Simulation summary

Crystal, Space group, System, Method, Remark, Result
rhombohedral Sb2Te3, R-3m, interstitial B atom, DD-RSH-CAM, a charge may not be stable; a lower state may be missing; a further charge may be stable; this method missed its lab check, max. stable charge state q 3 e
clean W(110) vs. amorphous SiO2 with 4.1 OH/nm², -, "initial uptake of bis(cyclopentadienyl)dimethylhafnium after the inhibitor (dimethylamino)trimethylsilane (100 Pa; a full layer wherever it stays), gas-phase precursor at a pressure of 10 Pa", transition-state theory on optB88-vdW//r2SCAN+rVV10 (no better than guessing on published processes), "r2SCAN+rVV10 missed its lab check on sticking probabilities; first steps on ideal surfaces, not a film's selectivity; one patch of a glass that a learned potential made; the limits are for a further step that takes 1 s or no time; the slab has a lower form; this approach missed its lab check on selectivity; uptake on SiO2 is rough; uptake on W(110) is rough", "minimum log10 ratio of the uptake rate on W(110) to that on SiO2 at 250 °C 4.5; upper bound on log10 of the uptake-rate ratio, W(110) to SiO2, at 250 °C 6.3"
(001) face of bare monoclinic HfO2, -, "ordered monolayer of the phosphonic acid C4H11O3P (R-PO(OH)2 → RPO3H* + H*, R = butyl, H* on a surface anion), coverage 2.53 molecules nm⁻², 2 per surface cell", BEEF-vdW on rev-vdW-DF2 geometries, "not checked against measurements; protons moved, so the layer isn't quite the equation's product; includes a rearrangement of the surface", reaction energy per molecule relative to the uncoated surface and gas-phase molecules (negative = favorable) -3.06 eV
cleavage of free WF4Cl⁺ into WF3Cl and F with the charge retained on the F fragment, -, -, ωB97M-V//ωB97X-D3(BJ), not checked against measurements; a ground state's spin is unsure, fragmentation energy at 0 K 13.21 eV
Ni2HfSi2, I4/mmm, -, r2SCAN, not checked against measurements, "ρλ along the a axis at constant λ 11.9 ×10⁻¹⁶ Ω m²; ρλ along the c axis at constant λ 7.13 ×10⁻¹⁶ Ω m²; (ρ₀λ)_avg, average over transport directions, constant mean free path 9.71 ×10⁻¹⁶ Ω m²"
ordered Hf0.5Zr0.5O2, P-1, "Au substituting for Zr, chemically ordered alloy", HSE06, -, "ZPL for capture of a valence-band hole (initial charge state -2) 3.38 eV; relaxation energy E_rel (hole capture, initial charge -2) 1.28 eV; mean phonon energy ħω for hole capture at q = -2 65 meV; S (Huang–Rhys, lower bound) for h⁺ capture at q = -2 19.8; classical hole capture barrier (q = -2) 0.87 eV; luminescence peak if a centre of charge -2 captures a hole radiatively 2.11 eV"
bare TiSi2(001) in the C54 phase, -, "reaction MoO2Cl2 → MoO2Cl* + Cl* at a full inhibitor layer of pyridine (bound by pyridine → C5H4N* + H*; 3.8 per nm²), less one molecule per cell,, supercell area 1.57 nm², p_gas = 10 Pa", transition-state theory on r2SCAN+rVV10, "not checked against measurements; from a constrained structure, not a true saddle; the slab has a lower form; with estimated vibrations", log10 of the fraction of impinging molecules that react at 400 °C 0.0
polar orthorhombic (Pca21) Hf0.5Zr0.5O2 with Zn on 3.12% of the cation sites and compensating vacancies on 1.56% of the O sites, -, "(001) film at 0% biaxial strain, one quasi-random Zr16Hf15ZnO63 cell", r2SCAN+rVV10, -, cell volume divided by the number of cation sites 33.52 Å^3; ⟨δ_polar⟩ of the anions from fluorite sites 0.272 Å; mean in-plane stress (tensile positive) 0.0 GPa
Si2N2O in non-crystalline form, -, "reaction Si-N + HF → Si-F + H-N of one molecule with one Si-N bond, reaction at the bond whose TS lies lowest of those examined", rev-vdW-DF2 on r2SCAN+rVV10 geometries, "barely checked against measurements; a learned potential made the glass; probably about 0.2 eV too low, to judge by coupled cluster on molecules; the molecule may have easier ways to react; the attacked bond doesn't fully break", activation barrier ΔE‡ referenced to the molecule's most stable precursor state at the bond 0.38 eV
Si36O75H6 model of amorphous SiO2 with a 1:6 OH-to-Si ratio, -, "reaction Si-OH + H2O → Si-OH + H2O of one molecule with one Si-OH bond, at one typical 1.6 Å bond of the attacked SiO4 unit, leaving O attached to 1 H and 1 Si, its other bond at 126° to this one", r2SCAN+rVV10, the glass is a bond-switching model, theoretical band gap Eg at Γ of the pristine host (no molecule present) 6.12 eV; theoretical HOMO–LUMO gap of the reactant-complex cell at Γ 5.94 eV; theoretical supercell bandgap at the Γ point in the transition state 5.91 eV; theoretical Γ–Γ gap of the periodic cell in the product configuration 6.12 eV
the gas-phase dissociation CF3CH2OCF2CHF2⁻ (in loosely held pieces) → CF3CH2OCF2 + CHF2⁻, -, "parent molecule: 1,1,2,2-tetrafluoroethyl 2,2,2-trifluoroethyl ether", ωB97M-V//ωB97X-D3(BJ), not checked against measurements, fragmentation energy at 0 K 4.13 eV
HfO2 on SiO2 (both amorphous), -, Hf atom (bonded to 1 H at 1.80 Å and 5 O at 2.05 to 2.31 Å; bonded to the added H; 1.0 Å into the amorphous HfO2 from the interface) at interstitial H (charge -1; 0.5 Å into the amorphous SiO2 from the interface) in a stack, r2SCAN ΔSCF on HSE06 geometries, atoms' shifts narrowly missed their lab check; one small model of the interface; includes a wider rearrangement of the stack; the frozen core made Hf's shifts 21% too large in test molecules, Hf 4f CLS vs. mean BE inside defect-free a-HfO2 -0.23 eV